DFT results

Crystal	Symmetry	Method	Valence spin splitting [meV]	Valence spin splitting coefficient α [eV Å]	Conduction spin splitting [meV]	Conduction spin splitting coefficient α [eV Å]
orthorhombic ordered CdTe0.75S0.25	#25	r2SCAN + SOC	0.00	0.11	0.00	0.05
trigonal BaBe2As2O8	#164	r2SCAN + SOC	0.00	0.00	0.00	0.00
Tl3InBr4	I4/mmm	r2SCAN + SOC	0.00	0.00	0.00	0.00
orthorhombic BaI2	Pnma	r2SCAN + SOC	0.00	0.00	0.00	0.00
monoclinic SnGa4O8	#12	r2SCAN + SOC	0.00	0.00	0.00	0.00
monoclinic GeIrSe	#14	r2SCAN + SOC	0.00	0.00	0.00	0.00
C28H40O2	P-1	r2SCAN + SOC	0.00	0.00	0.00	0.00
monoclinic CsHSeO4 (caesium hydrogen selenate)	#14	r2SCAN + SOC	0.00	0.00	0.00	0.00